Relaxed structures from a DFT study of Nb on Pt's site at the 1/2⟨110⟩ edge dislocation in Pt (Fm-3m)

They can include metastable forms and reference structures, such as a clean host or a free molecule. Learned potentials proposed many of the starting structures, and made any amorphous part.

The defect in the dipole's cell (NbPt743), relaxed in PBEsol with the first 504 atoms held:
744
Lattice="43.3988 0 0 0.072 27.0599 2.4003 0 0 9.6012" pbc="T T T"
Pt 17.412 1.173 0.75
Pt 43.316 1.232 0.742
Pt 14.518 1.335 0.722
Pt 2.809 1.381 0.715
Pt 5.726 1.518 0.681
Pt 11.602 1.488 0.688
Pt 8.665 1.58 0.66
Pt 23.445 7.534 0.747
Pt 37.28 7.6 0.739
Pt 20.682 7.667 0.737
Pt 40.041 7.738 0.734
Pt 17.937 7.819 0.743
Pt 42.781 7.883 0.747
Pt 40.439 1.08 0.767
Pt 26.212 7.436 0.76
Pt 28.977 7.391 0.767
Pt 31.743 7.41 0.764
Pt 34.511 7.485 0.752
Pt 2.082 8.025 0.79
Pt 15.229 7.973 0.779
Pt 12.57 8.113 0.848
Pt 4.732 8.146 0.865
Pt 9.952 8.165 0.94
Pt 7.347 8.165 0.953
Pt 4.16 3.632 1.438
Pt 13.181 3.594 1.448
Pt 7.147 3.736 1.368
Pt 10.206 3.72 1.379
Pt 38.896 3.206 1.547
Pt 18.976 3.287 1.53
Pt 16.093 3.446 1.497
Pt 41.762 3.354 1.523
Pt 1.244 3.5 1.489
Pt 21.845 3.13 1.555
Pt 36.039 3.062 1.568
Pt 27.621 9.682 1.561
Pt 30.361 9.668 1.561
Pt 33.1 9.714 1.558
Pt 24.885 9.754 1.558
Pt 35.837 9.81 1.553
Pt 22.155 9.873 1.556
Pt 38.565 9.943 1.554
Pt 19.439 10.027 1.564
Pt 41.279 10.098 1.567
Pt 16.738 10.197 1.588
Pt 0.58 10.257 1.594
Pt 3.273 10.402 1.622
Pt 14.047 10.358 1.616
Pt 5.969 10.489 1.647
Pt 11.354 10.469 1.641
Pt 41.15 17.002 1.604
Pt 0.471 17.15 1.611
Pt 16.879 17.1 1.604
Pt 14.154 17.236 1.605
Pt 3.203 17.269 1.608
Pt 5.941 17.346 1.603
Pt 11.42 17.329 1.602
Pt 8.681 17.368 1.6
Pt 8.66 10.507 1.666
Pt 8.688 5.866 1.974
Pt 5.533 5.843 2.118
Pt 2.531 5.758 2.249
Pt 11.842 5.82 2.151
Pt 20.533 5.422 2.327
Pt 37.377 5.354 2.34
Pt 40.203 5.492 2.32
Pt 17.694 5.571 2.301
Pt 43.044 5.632 2.295
Pt 14.817 5.712 2.26
Pt 4.418 26.31 2.348
Pt 31.757 5.147 2.376
Pt 26.166 5.177 2.37
Pt 34.561 5.232 2.36
Pt 23.356 5.284 2.35
Pt 20.851 12.245 2.371
Pt 37.163 12.164 2.366
Pt 39.872 12.318 2.374
Pt 18.147 12.415 2.383
Pt 42.578 12.48 2.388
Pt 1.885 12.632 2.4
Pt 15.444 12.582 2.395
Pt 4.597 12.744 2.408
Pt 12.735 12.714 2.404
Pt 7.311 12.796 2.412
Pt 10.022 12.786 2.411
Pt 15.608 19.448 2.42
Pt 42.407 19.356 2.429
Pt 1.774 19.486 2.419
Pt 4.543 19.587 2.405
Pt 7.31 19.64 2.396
Pt 10.076 19.632 2.397
Pt 12.842 19.562 2.407
Pt 39.183 25.865 2.411
Pt 18.806 25.957 2.397
Pt 42.058 26.018 2.387
Pt 15.921 26.121 2.374
Pt 1.537 26.17 2.368
Pt 13.036 26.275 2.353
Pt 1.36 1.307 3.129
Pt 15.967 1.255 3.136
Pt 13.063 1.415 3.107
Pt 4.264 1.453 3.1
Pt 10.136 1.548 3.07
Pt 7.193 1.566 3.065
Pt 35.895 7.538 3.145
Pt 22.062 7.597 3.141
Pt 19.306 7.742 3.137
Pt 38.662 7.667 3.135
Pt 41.415 7.81 3.138
Pt 39.002 1.004 3.178
Pt 18.854 1.091 3.163
Pt 41.877 1.156 3.155
Pt 27.594 7.406 3.165
Pt 30.36 7.392 3.167
Pt 33.126 7.441 3.159
Pt 24.828 7.48 3.154
Pt 16.577 7.897 3.157
Pt 0.738 7.955 3.165
Pt 13.893 8.047 3.209
Pt 3.413 8.092 3.224
Pt 38.496 14.54 3.175
Pt 19.528 14.634 3.18
Pt 41.202 14.703 3.189
Pt 16.824 14.803 3.191
Pt 0.512 14.858 3.198
Pt 14.113 14.948 3.196
Pt 3.228 14.984 3.2
Pt 11.395 15.045 3.199
Pt 5.949 15.063 3.201
Pt 8.673 15.086 3.201
Pt 40.861 21.53 3.245
Pt 17.132 21.625 3.233
Pt 0.288 21.669 3.225
Pt 3.105 21.793 3.205
Pt 14.31 21.76 3.21
Pt 5.91 21.883 3.187
Pt 8.705 21.911 3.182
Pt 11.502 21.864 3.191
Pt 6.042 8.174 3.312
Pt 11.258 8.158 3.294
Pt 8.649 8.152 3.365
Pt 5.642 3.694 3.805
Pt 8.679 3.743 3.753
Pt 11.704 3.664 3.817
Pt 20.412 3.208 3.944
Pt 40.328 3.28 3.936
Pt 17.537 3.367 3.915
Pt 43.2 3.428 3.908
Pt 14.642 3.522 3.876
Pt 2.696 3.568 3.866
Pt 37.467 3.132 3.958
Pt 26.252 9.711 3.96
Pt 28.991 9.667 3.962
Pt 31.731 9.684 3.96
Pt 23.519 9.808 3.956
Pt 34.469 9.757 3.956
Pt 20.795 9.947 3.958
Pt 37.202 9.873 3.952
Pt 39.924 10.019 3.959
Pt 18.087 10.111 3.975
Pt 42.631 10.178 3.98
Pt 1.927 10.334 4.009
Pt 15.392 10.281 4.002
Pt 12.701 10.422 4.028
Pt 4.62 10.455 4.034
Pt 39.795 16.923 3.995
Pt 18.236 17.021 3.999
Pt 42.508 17.078 4.01
Pt 1.836 17.214 4.011
Pt 15.518 17.173 4.006
Pt 4.572 17.314 4.006
Pt 12.788 17.289 4.004
Pt 7.311 17.365 4.002
Pt 10.051 17.356 4.001
Pt 42.165 23.816 4.018
Pt 15.818 23.917 4.005
Pt 1.624 23.961 3.997
Pt 4.471 24.086 3.977
Pt 12.964 24.055 3.982
Pt 7.304 24.162 3.959
Pt 10.127 24.151 3.961
Pt 7.317 10.505 4.061
Pt 10.005 10.495 4.056
Pt 7.119 5.864 4.41
Pt 10.266 5.852 4.442
Pt 4.008 5.808 4.603
Pt 13.348 5.773 4.622
Pt 21.946 5.351 4.739
Pt 38.789 5.422 4.731
Pt 19.116 5.496 4.715
Pt 16.263 5.643 4.684
Pt 41.62 5.563 4.709
Pt 1.079 5.698 4.677
Pt 11.596 26.341 4.74
Pt 5.856 26.368 4.736
Pt 8.725 26.417 4.723
Pt 27.565 5.142 4.778
Pt 30.359 5.126 4.781
Pt 24.762 5.225 4.761
Pt 33.158 5.183 4.77
Pt 35.968 5.289 4.751
Pt 35.806 12.097 4.764
Pt 22.205 12.166 4.768
Pt 38.518 12.239 4.769
Pt 19.498 12.329 4.777
Pt 41.225 12.399 4.781
Pt 16.796 12.501 4.79
Pt 0.532 12.559 4.795
Pt 3.24 12.694 4.805
Pt 14.09 12.654 4.8
Pt 5.954 12.777 4.811
Pt 8.666 12.799 4.812
Pt 11.379 12.758 4.808
Pt 41.029 19.284 4.829
Pt 0.39 19.424 4.825
Pt 16.989 19.379 4.824
Pt 3.159 19.541 4.813
Pt 14.225 19.51 4.814
Pt 5.927 19.62 4.8
Pt 8.693 19.644 4.795
Pt 11.458 19.604 4.801
Pt 40.621 25.941 4.799
Pt 17.364 26.039 4.785
Pt 0.098 26.094 4.778
Pt 2.978 26.243 4.759
Pt 14.478 26.2 4.764
Pt 43.316 1.232 5.543
Pt 14.518 1.335 5.522
Pt 2.809 1.381 5.516
Pt 5.725 1.518 5.482
Pt 11.602 1.488 5.488
Pt 8.665 1.58 5.461
Pt 23.445 7.534 5.547
Pt 37.28 7.6 5.54
Pt 20.682 7.667 5.538
Pt 40.041 7.738 5.535
Pt 17.937 7.819 5.544
Pt 42.781 7.883 5.548
Pt 40.439 1.08 5.568
Pt 17.412 1.173 5.55
Pt 26.212 7.436 5.561
Pt 28.977 7.391 5.568
Pt 31.743 7.41 5.564
Pt 34.511 7.485 5.552
Pt 2.082 8.025 5.591
Pt 15.229 7.973 5.579
Pt 12.57 8.113 5.649
Pt 39.849 14.621 5.582
Pt 18.177 14.72 5.586
Pt 42.556 14.782 5.594
Pt 1.869 14.926 5.6
Pt 15.47 14.881 5.594
Pt 4.588 15.03 5.601
Pt 12.755 15.003 5.598
Pt 7.311 15.082 5.602
Pt 10.034 15.073 5.6
Pt 42.275 21.6 5.635
Pt 1.698 21.734 5.615
Pt 15.719 21.695 5.622
Pt 4.509 21.844 5.595
Pt 12.904 21.818 5.6
Pt 7.308 21.906 5.583
Pt 10.102 21.896 5.585
Pt 4.732 8.146 5.665
Pt 9.952 8.165 5.741
Pt 7.347 8.165 5.753
Pt 4.16 3.632 6.238
Pt 13.181 3.594 6.249
Pt 7.147 3.735 6.168
Pt 10.206 3.72 6.18
Pt 38.896 3.205 6.348
Pt 18.976 3.287 6.331
Pt 16.093 3.446 6.298
Pt 41.762 3.354 6.324
Pt 1.244 3.5 6.29
Pt 21.845 3.13 6.356
Pt 36.039 3.062 6.368
Pt 27.621 9.682 6.362
Pt 30.361 9.668 6.362
Pt 33.1 9.714 6.358
Pt 24.885 9.754 6.358
Pt 35.837 9.81 6.354
Pt 22.155 9.873 6.356
Pt 38.565 9.943 6.354
Pt 19.439 10.027 6.365
Pt 41.279 10.098 6.368
Pt 16.738 10.197 6.388
Pt 0.58 10.257 6.395
Pt 3.273 10.402 6.422
Pt 14.048 10.358 6.416
Pt 5.969 10.489 6.448
Pt 11.354 10.469 6.441
Pt 41.15 17.002 6.404
Pt 0.471 17.15 6.412
Pt 16.879 17.1 6.404
Pt 14.154 17.236 6.406
Pt 3.203 17.269 6.409
Pt 5.941 17.346 6.404
Pt 11.42 17.329 6.403
Pt 8.681 17.368 6.401
Pt 40.733 23.742 6.43
Pt 17.25 23.84 6.417
Pt 0.196 23.89 6.408
Pt 3.049 24.027 6.387
Pt 14.389 23.989 6.393
Pt 5.89 24.133 6.367
Pt 11.543 24.111 6.371
Pt 8.715 24.169 6.358
Pt 8.66 10.507 6.466
Pt 8.688 5.866 6.775
Pt 5.533 5.843 6.918
Pt 2.531 5.758 7.05
Pt 11.842 5.82 6.951
Pt 20.533 5.422 7.128
Pt 37.377 5.354 7.141
Pt 40.203 5.492 7.121
Pt 17.694 5.571 7.102
Pt 43.044 5.632 7.095
Pt 14.817 5.712 7.061
Pt 4.418 26.31 7.148
Pt 7.292 26.408 7.126
Pt 10.159 26.393 7.129
Pt 31.757 5.147 7.177
Pt 26.166 5.177 7.171
Pt 34.561 5.232 7.161
Pt 23.356 5.284 7.151
Pt 20.851 12.245 7.172
Pt 37.163 12.164 7.166
Pt 39.872 12.318 7.175
Pt 18.147 12.415 7.183
Pt 42.578 12.48 7.188
Pt 1.885 12.632 7.2
Pt 15.444 12.582 7.196
Pt 4.597 12.744 7.208
Pt 12.735 12.714 7.205
Pt 7.311 12.796 7.213
Pt 10.022 12.786 7.211
Pt 15.608 19.448 7.22
Pt 42.407 19.356 7.229
Pt 1.774 19.486 7.22
Pt 4.543 19.587 7.206
Pt 7.31 19.64 7.197
Pt 10.076 19.632 7.197
Pt 12.842 19.562 7.208
Pt 39.183 25.865 7.211
Pt 18.806 25.957 7.197
Pt 42.058 26.018 7.188
Pt 15.921 26.121 7.175
Pt 1.537 26.17 7.169
Pt 13.036 26.275 7.153
Pt 1.36 1.307 7.93
Pt 15.967 1.255 7.937
Pt 13.063 1.415 7.907
Pt 4.264 1.453 7.901
Pt 10.136 1.548 7.87
Pt 7.193 1.566 7.866
Pt 35.895 7.538 7.946
Pt 22.062 7.597 7.942
Pt 19.306 7.742 7.938
Pt 38.662 7.667 7.936
Pt 41.415 7.81 7.938
Pt 39.002 1.004 7.978
Pt 18.854 1.091 7.963
Pt 41.877 1.156 7.956
Pt 27.594 7.406 7.965
Pt 30.36 7.392 7.967
Pt 33.126 7.441 7.959
Pt 24.828 7.48 7.954
Pt 16.577 7.897 7.957
Pt 0.738 7.955 7.966
Pt 13.893 8.047 8.01
Pt 3.413 8.092 8.025
Pt 38.496 14.54 7.975
Pt 19.528 14.634 7.98
Pt 41.202 14.703 7.989
Pt 16.824 14.803 7.991
Pt 0.512 14.858 7.998
Pt 14.113 14.948 7.997
Pt 3.228 14.984 8.001
Pt 11.395 15.045 7.999
Pt 5.949 15.063 8.002
Pt 8.673 15.086 8.002
Pt 40.861 21.53 8.046
Pt 17.132 21.625 8.033
Pt 0.288 21.669 8.025
Pt 3.105 21.793 8.005
Pt 14.31 21.76 8.011
Pt 5.91 21.883 7.988
Pt 8.705 21.911 7.982
Pt 11.502 21.864 7.991
Pt 6.042 8.174 8.112
Pt 11.258 8.158 8.095
Pt 8.649 8.152 8.166
Pt 5.642 3.694 8.605
Pt 8.679 3.743 8.554
Pt 11.704 3.664 8.617
Pt 20.412 3.208 8.744
Pt 40.328 3.28 8.737
Pt 17.537 3.367 8.716
Pt 43.2 3.428 8.709
Pt 14.642 3.523 8.676
Pt 2.696 3.568 8.667
Pt 37.467 3.132 8.758
Pt 26.252 9.711 8.76
Pt 28.991 9.667 8.763
Pt 31.731 9.684 8.761
Pt 23.519 9.808 8.757
Pt 34.469 9.757 8.756
Pt 20.795 9.947 8.759
Pt 37.202 9.873 8.753
Pt 39.924 10.019 8.759
Pt 18.087 10.111 8.775
Pt 42.631 10.178 8.78
Pt 1.927 10.334 8.809
Pt 15.392 10.281 8.803
Pt 12.701 10.422 8.828
Pt 4.62 10.455 8.834
Pt 39.795 16.923 8.795
Pt 18.236 17.021 8.799
Pt 42.508 17.078 8.81
Pt 1.836 17.214 8.811
Pt 15.518 17.173 8.807
Pt 4.572 17.314 8.806
Pt 12.788 17.289 8.805
Pt 7.311 17.365 8.802
Pt 10.051 17.356 8.802
Pt 42.165 23.816 8.819
Pt 15.818 23.917 8.805
Pt 1.624 23.961 8.798
Pt 4.471 24.086 8.777
Pt 12.964 24.055 8.782
Pt 7.304 24.162 8.76
Pt 10.127 24.151 8.762
Pt 7.317 10.505 8.862
Pt 10.005 10.495 8.857
Pt 7.119 5.864 9.211
Pt 10.266 5.852 9.242
Pt 4.008 5.808 9.403
Pt 13.348 5.773 9.423
Pt 21.946 5.351 9.539
Pt 38.789 5.422 9.531
Pt 19.116 5.496 9.516
Pt 16.263 5.643 9.485
Pt 41.62 5.563 9.51
Pt 1.079 5.698 9.477
Pt 11.596 26.341 9.541
Pt 5.856 26.368 9.536
Pt 8.725 26.417 9.523
Pt 27.565 5.142 9.578
Pt 30.359 5.126 9.581
Pt 24.762 5.225 9.562
Pt 33.158 5.183 9.57
Pt 35.968 5.289 9.551
Pt 35.806 12.097 9.564
Pt 22.205 12.166 9.569
Pt 38.518 12.239 9.57
Pt 19.498 12.329 9.577
Pt 41.225 12.399 9.581
Pt 16.796 12.501 9.59
Pt 0.532 12.559 9.595
Pt 3.24 12.694 9.605
Pt 14.09 12.654 9.601
Pt 5.954 12.777 9.611
Pt 8.666 12.799 9.613
Pt 11.379 12.758 9.609
Pt 41.029 19.284 9.63
Pt 0.39 19.424 9.626
Pt 16.989 19.379 9.625
Pt 3.159 19.541 9.613
Pt 14.225 19.51 9.614
Pt 5.927 19.62 9.6
Pt 8.693 19.644 9.596
Pt 11.458 19.604 9.602
Pt 40.621 25.941 9.599
Pt 17.364 26.039 9.586
Pt 0.098 26.094 9.578
Pt 2.978 26.243 9.559
Pt 14.478 26.2 9.565
Pt 39.849 14.621 10.383
Pt 18.177 14.72 10.386
Pt 42.556 14.782 10.395
Pt 1.869 14.926 10.4
Pt 15.47 14.881 10.395
Pt 4.588 15.03 10.401
Pt 12.755 15.003 10.398
Pt 7.311 15.082 10.402
Pt 10.034 15.073 10.401
Pt 42.275 21.6 10.436
Pt 1.698 21.734 10.415
Pt 15.719 21.695 10.422
Pt 4.509 21.844 10.396
Pt 12.904 21.818 10.4
Pt 7.308 21.906 10.383
Pt 10.102 21.896 10.385
Pt 40.733 23.742 11.23
Pt 17.25 23.84 11.217
Pt 0.196 23.89 11.208
Pt 3.049 24.027 11.188
Pt 14.389 23.989 11.194
Pt 5.89 24.133 11.167
Pt 11.543 24.111 11.171
Pt 8.715 24.169 11.158
Pt 7.292 26.408 11.927
Pt 10.159 26.393 11.93
Pt 28.937 0.633 0.845
Pt 26.063 0.705 0.826
Pt 31.809 0.668 0.834
Pt 23.185 0.84 0.798
Pt 34.683 0.777 0.808
Pt 37.563 0.925 0.788
Pt 20.298 1.006 0.775
Pt 27.671 16.536 1.498
Pt 30.357 16.521 1.49
Pt 24.973 16.612 1.527
Pt 33.053 16.567 1.517
Pt 35.75 16.687 1.547
Pt 27.534 2.894 1.599
Pt 30.363 2.877 1.603
Pt 33.196 2.945 1.588
Pt 24.696 2.991 1.579
Pt 22.279 16.764 1.556
Pt 38.444 16.843 1.58
Pt 19.586 16.938 1.587
Pt 29.024 18.921 2.149
Pt 31.647 18.847 2.212
Pt 26.401 18.865 2.24
Pt 34.271 18.927 2.324
Pt 23.771 18.99 2.348
Pt 28.962 5.127 2.381
Pt 26.28 11.994 2.365
Pt 29.001 11.951 2.364
Pt 31.723 11.966 2.363
Pt 34.447 12.039 2.362
Pt 23.56 12.093 2.365
Pt 36.938 19.069 2.39
Pt 21.093 19.155 2.403
Pt 39.656 19.212 2.422
Pt 18.364 19.306 2.423
Pt 36.294 25.71 2.44
Pt 21.7 25.786 2.426
Pt 27.533 25.5 2.504
Pt 30.462 25.481 2.511
Pt 24.617 25.619 2.461
Pt 33.378 25.565 2.473
Pt 30.363 14.243 3.149
Pt 30.384 0.648 3.246
Pt 27.486 0.67 3.243
Pt 33.268 0.734 3.228
Pt 24.603 0.785 3.219
Pt 36.127 0.845 3.195
Pt 21.738 0.919 3.183
Pt 24.938 14.322 3.156
Pt 27.653 14.258 3.151
Pt 33.078 14.278 3.152
Pt 35.79 14.39 3.161
Pt 22.23 14.463 3.166
Pt 22.876 21.333 3.302
Pt 35.096 21.268 3.324
Pt 38.02 21.391 3.269
Pt 19.967 21.479 3.258
Pt 26.002 21.209 3.47
Pt 31.923 21.173 3.514
Nb 28.983 21.155 3.569
Pt 31.702 16.543 3.903
Pt 26.323 16.57 3.914
Pt 29.014 16.552 3.889
Pt 34.402 16.617 3.933
Pt 23.626 16.68 3.943
Pt 26.113 2.938 3.994
Pt 28.948 2.877 4.002
Pt 31.781 2.904 4
Pt 34.623 3.001 3.981
Pt 23.266 3.059 3.97
Pt 37.095 16.764 3.964
Pt 20.936 16.852 3.973
Pt 39.298 23.666 4.042
Pt 18.686 23.761 4.03
Pt 24.541 23.432 4.108
Pt 33.433 23.377 4.125
Pt 36.402 23.515 4.075
Pt 21.582 23.593 4.059
Pt 27.534 23.324 4.211
Pt 30.429 23.312 4.227
Pt 27.717 18.915 4.586
Pt 30.331 18.919 4.568
Pt 25.094 18.915 4.696
Pt 32.951 18.871 4.669
Pt 24.92 12.039 4.765
Pt 27.64 11.968 4.763
Pt 30.362 11.954 4.762
Pt 33.085 11.998 4.763
Pt 35.596 18.995 4.76
Pt 22.44 19.072 4.78
Pt 38.293 19.139 4.81
Pt 19.732 19.231 4.817
Pt 34.838 25.628 4.846
Pt 23.158 25.695 4.834
Pt 37.74 25.783 4.822
Pt 20.254 25.868 4.808
Pt 28.992 25.51 4.939
Pt 31.941 25.538 4.902
Pt 26.052 25.577 4.89
Pt 29.008 14.241 5.55
Pt 31.718 14.258 5.55
Pt 28.936 0.641 5.631
Pt 26.048 0.709 5.632
Pt 31.822 0.669 5.636
Pt 23.173 0.844 5.605
Pt 34.694 0.78 5.615
Pt 37.563 0.924 5.588
Pt 20.298 1.006 5.575
Pt 26.297 14.285 5.553
Pt 34.433 14.331 5.556
Pt 23.585 14.39 5.561
Pt 20.879 14.547 5.573
Pt 37.143 14.463 5.568
Pt 18.55 21.553 5.647
Pt 33.631 21.214 5.739
Pt 24.33 21.263 5.712
Pt 36.58 21.323 5.679
Pt 21.405 21.403 5.667
Pt 39.442 21.46 5.658
Pt 27.472 21.206 5.938
Pt 30.445 21.195 5.978
Pt 27.669 16.546 6.297
Pt 30.358 16.537 6.288
Pt 24.974 16.621 6.332
Pt 33.052 16.575 6.322
Pt 35.747 16.689 6.349
Pt 27.533 2.891 6.401
Pt 30.364 2.873 6.404
Pt 33.198 2.943 6.392
Pt 24.693 2.991 6.384
Pt 22.282 16.767 6.359
Pt 38.443 16.844 6.381
Pt 19.588 16.939 6.388
Pt 20.133 23.678 6.443
Pt 34.949 23.445 6.492
Pt 23.037 23.512 6.477
Pt 37.853 23.59 6.456
Pt 32.005 23.333 6.569
Pt 25.967 23.374 6.552
Pt 28.974 23.352 6.671
Pt 26.413 18.899 7.039
Pt 29.025 18.875 6.965
Pt 31.635 18.879 7.012
Pt 34.263 18.935 7.119
Pt 23.779 19.001 7.145
Pt 28.962 5.125 7.181
Pt 29.001 11.948 7.161
Pt 26.279 11.995 7.163
Pt 31.724 11.967 7.161
Pt 34.447 12.041 7.162
Pt 23.56 12.096 7.165
Pt 36.936 19.068 7.19
Pt 21.095 19.154 7.203
Pt 39.655 19.213 7.225
Pt 18.365 19.308 7.226
Pt 36.296 25.707 7.234
Pt 21.7 25.784 7.221
Pt 27.501 25.516 7.314
Pt 30.486 25.491 7.318
Pt 24.592 25.629 7.26
Pt 33.404 25.572 7.271
Pt 27.504 0.648 8.033
Pt 30.372 0.628 8.036
Pt 33.247 0.714 8.025
Pt 24.623 0.767 8.017
Pt 21.738 0.924 7.99
Pt 36.127 0.851 8.002
Pt 27.652 14.243 7.953
Pt 30.363 14.231 7.95
Pt 24.939 14.328 7.956
Pt 33.077 14.284 7.951
Pt 35.789 14.391 7.961
Pt 22.231 14.465 7.966
Pt 22.849 21.333 8.1
Pt 35.129 21.265 8.115
Pt 38.008 21.392 8.074
Pt 19.98 21.48 8.062
Pt 25.761 21.213 8.207
Pt 32.192 21.18 8.241
Pt 28.961 21.168 8.379
Pt 29.014 16.52 8.685
Pt 31.704 16.537 8.702
Pt 26.321 16.566 8.713
Pt 34.403 16.623 8.734
Pt 23.625 16.687 8.744
Pt 26.12 2.93 8.791
Pt 28.949 2.868 8.803
Pt 31.776 2.897 8.798
Pt 34.616 2.997 8.78
Pt 23.272 3.055 8.77
Pt 37.096 16.765 8.764
Pt 20.935 16.853 8.773
Pt 39.293 23.666 8.843
Pt 18.69 23.76 8.83
Pt 24.48 23.446 8.925
Pt 33.504 23.392 8.942
Pt 36.408 23.521 8.882
Pt 21.578 23.599 8.867
Pt 27.447 23.314 9.001
Pt 30.52 23.291 9.006
Pt 27.716 18.859 9.383
Pt 30.337 18.86 9.364
Pt 25.098 18.926 9.501
Pt 32.95 18.879 9.474
Pt 30.362 11.946 9.563
Pt 24.918 12.036 9.564
Pt 27.64 11.96 9.565
Pt 33.087 11.995 9.561
Pt 35.594 18.999 9.562
Pt 22.444 19.077 9.582
Pt 38.289 19.141 9.612
Pt 19.736 19.233 9.618
Pt 23.145 25.707 9.647
Pt 37.741 25.787 9.626
Pt 20.252 25.872 9.612
Pt 28.997 25.473 9.693
Pt 31.939 25.507 9.695
Pt 26.057 25.55 9.687
Pt 34.852 25.64 9.66
Pt 31.723 14.242 10.349
Pt 29.008 14.232 10.35
Pt 26.293 14.272 10.352
Pt 34.435 14.329 10.356
Pt 23.583 14.388 10.361
Pt 20.879 14.547 10.373
Pt 37.144 14.462 10.368
Pt 18.552 21.553 10.446
Pt 36.56 21.33 10.503
Pt 21.418 21.408 10.488
Pt 39.437 21.461 10.458
Pt 33.604 21.217 10.613
Pt 24.358 21.267 10.584
Pt 27.472 21.166 10.744
Pt 30.478 21.153 10.756
Pt 20.129 23.68 11.248
Pt 23.041 23.519 11.298
Pt 34.941 23.454 11.316
Pt 37.854 23.593 11.262
Pt 28.986 23.288 11.445
Pt 31.98 23.323 11.372
Pt 25.995 23.362 11.355
